Task: estimate the r²SCAN+U result for NiSnF6 (space group C2/m, no. 12).
Answer: effective mass of electrons 0.60 mₑ

Task: estimate the r²SCAN+rVV10 result for K3Bi3USe8 (space group R-3m).
Answer: effective mass of electrons 9.50 mₑ

Task: estimate the r2SCAN result for Sr3ZnGe2O8 (space group P-3m1, no. 164).
Answer: effective mass of electrons 0.37 mₑ

Q: What does r²SCAN+U give for Li4PbCoO6 (space group C2, no. 5)?
A: The effective mass of electrons is 4.40 mₑ.

Q: What does r²SCAN+rVV10 give for C10H6N2O4S2 (space group P21/c, no. 14)?
A: The effective mass of electrons is 5.40 mₑ.

Q: What does r²SCAN+rVV10 give for Cs6H2ClF3 (space group C2/m, no. 12)?
A: The effective mass of electrons is 0.81 mₑ.

Q: What does r²SCAN+rVV10 give for potassium tetrabromoaluminate (space group Pnna, no. 52)?
A: The effective mass of electrons is 0.40 mₑ.

Q: What does r²SCAN+rVV10 give for K2PdICl3 (space group Amm2, no. 38)?
A: The effective mass of electrons is 0.72 mₑ.

Q: What does r²SCAN+rVV10 give for C15H12F2N4O (space group P-1, no. 2)?
A: The effective mass of electrons is 4.00 mₑ.

Task: estimate the r²SCAN+rVV10 result for Cs2Sc2PaSe6 (space group C2/m, no. 12).
Answer: effective mass of electrons 1.30 mₑ

Q: What does r2SCAN give for lithium aluminum molybdate (space group P-1, no. 2)?
A: The effective mass of electrons is 10.00 mₑ.

Task: estimate the r2SCAN result for Na3Ce2SmS6 (space group C2/m, no. 12).
Answer: effective mass of electrons 1.60 mₑ

Task: estimate the r²SCAN+rVV10 result for Rb3Rh2Br9 (space group P63/mmc).
Answer: effective mass of electrons 1.30 mₑ

Task: estimate the r2SCAN result for Ca4Al6PoO12 (space group I-43m, no. 217).
Answer: effective mass of electrons 0.38 mₑ

Task: estimate the r²SCAN+rVV10 result for C9H9NO4 (space group P-1, no. 2).
Answer: effective mass of electrons 41.00 mₑ

Q: What does r2SCAN give for silver sulfide (space group Cmcm, no. 63)?
A: The effective mass of electrons is 0.32 mₑ.
In the lab, Ag2S (β) shows an electron mass of 0.23 m_e.

Task: estimate the r2SCAN result for KCrHfS4 (space group Pm, no. 6).
Answer: effective mass of electrons 0.98 mₑ

Q: What does r2SCAN give for Cs2Tl3F5 (space group C2/m, no. 12)?
A: The effective mass of electrons is 0.62 mₑ.

Q: What does r2SCAN give for CuCdVO4 (space group Cmcm, no. 63)?
A: The effective mass of electrons is 7.70 mₑ.

Q: What does r²SCAN+rVV10 give for K3PmEr2Te6 (space group C2/m, no. 12)?
A: The effective mass of electrons is 0.48 mₑ.

Q: What does r2SCAN give for K2Ge(OH)6 (space group R-3, no. 148)?
A: The effective mass of electrons is 0.44 mₑ.

Task: estimate the r2SCAN result for EuH2SiO4 (space group I-42d, no. 122).
Answer: effective mass of electrons 0.44 mₑ

Q: What does r2SCAN give for magnesium carbonate (space group P321, no. 150)?
A: The effective mass of electrons is 1.20 mₑ.

Task: estimate the r²SCAN+rVV10 result for C18H12Cl4 (space group P21/c).
Answer: effective mass of electrons 4.30 mₑ

Q: What does r²SCAN+rVV10 give for HgCdGeSe4 (space group I-4, no. 82)?
A: The effective mass of electrons is 0.13 mₑ.

Task: estimate the r2SCAN result for Ca7RuN6 (space group Pbcn).
Answer: effective mass of electrons 3.20 mₑ

Task: estimate the r²SCAN+U result for TbBiNi2O6 (space group R3, no. 146).
Answer: effective mass of electrons 0.53 mₑ

Q: What does r²SCAN+rVV10 give for EuSn3I8 (space group R-3m, no. 166)?
A: The effective mass of electrons is 0.41 mₑ.

Task: estimate the r2SCAN result for BaMg2MnH8 (space group P42/mmc, no. 131).
Answer: effective mass of electrons 2.30 mₑ

Q: What does r²SCAN+rVV10 give for Rb3ScSb2Te6 (space group C2/m, no. 12)?
A: The effective mass of electrons is 0.55 mₑ.

Task: estimate the r²SCAN+rVV10 result for C13H8Cl2N6O2 (space group P-1, no. 2).
Answer: effective mass of electrons 13.00 mₑ

Task: estimate the r2SCAN result for K5BiO5 (space group C2, no. 5).
Answer: effective mass of electrons 0.56 mₑ